low-density a-InGaZnO₄ model with ρ = 5.24 g·cm⁻³, O atom (bonded to 1 In, 1 Ga and 1 Zn; 3.27 Å from the defect) at an O vacancy (charge +2; the missing O was bonded to 2 Ga and 1 Zn; nearest metals Ga at 2.2 Å, Zn at 2.3 Å, Ga at 2.6 Å, Zn at 3.0 Å and Ga at 3.3 Å)
functional: LAK on r2SCAN geometries
remark: such values missed their lab check; a learned potential made the glass; the structure isn't a minimum in HSE06; includes a lasting rearrangement of the glass
¹⁷O QCC (C_Q): 4.45 MHz